First-principles data

According to detailed balance with unit sticking on optB88-vdW//rev-vdW-DF2, (CH₃)₃CNH₂* on the Si-terminated hexagonal MoSi₂(101̄1) surface (remark: the same calculation in rev-vdW-DF2 missed its lab check on binding energies) has a log10 of the rate constant for desorption in s⁻¹ at 200 °C of 5.0, a log10 of the rate constant for desorption in s⁻¹ at 300 °C of 7.2 and a log10 of the rate constant for desorption in s⁻¹ at 400 °C of 8.6.
According to LAK ΔSCF on r2SCAN geometries, an In atom (with a share of the trapped electrons; neighbours O at 2.08, 2.12, 2.22 and 2.33 Å; nearest metal In at 2.79 Å; 2.96 Å from the defect) at interstitial H (charge -1; as a hydroxyl; nearest metals Zn at 2.4 Å, Zn at 2.5 Å, Zn at 2.6 Å, Zn at 2.6 Å and Zn at 2.7 Å) in amorphous oxide of In and Zn in the atomic ratio 1:3 (remark: not checked against measurements; a learned potential made the glass; it may ionize in a larger cell; metals trap two of the electrons, and in HSE06 such forms are almost never as stable as charge +1; without the cell's charged background, about 0.2 eV higher per unit of positive charge) has a XPS chemical shift ΔEb of the In 3d level relative to its mean in the defect-free film of -0.28 eV.
According to optB88-vdW//r2SCAN+rVV10, the reaction Ru(tmm)(CO)3 → Ru(tmm)(CO)2* + CO (Ru(tmm)(CO)3 = tricarbonyl(trimethylenemethane)ruthenium) at a full inhibitor layer of tris(dimethylamino)(methyl)silane (bound by SiMe(NMe2)3 + H* → SiC5H15N2* + C2H7N; 1.4 per nm²) on amorphous SiO2 with 4.1 OH per nm² (1.45 nm² cell) (remark: not checked against measurements; one patch of a glass that a learned potential made; the slab has a lower form) has an ETS relative to the separated reactants of 0.99 eV, an activation energy Ea referenced to the adsorbed state of 1.83 eV, an inhibitor-induced shift in transition-state energy (inhibited minus uninhibited surface, each at its best site) of 0.28 eV, a ΔE_rxn (separated reactants → adsorbed products) of 0.94 eV and a ΔE, separated reactants → separated products of 0.75 eV.
According to HSE06-D3(BJ)//r2SCAN+rVV10, the etch step (*Si)2(*SiF)Si• + PF5(g) → (*Si)2(*SiF)SiF + PF4(g) (the dangling bond taking F from PF5) on (2×1) Si(100) with F on every dimer atom, one each (1.18 nm² cell) (remark: not checked against measurements; includes a rearrangement after desorption; its electronic state is in doubt) has a desorption energy of the product molecule of -0.51 eV.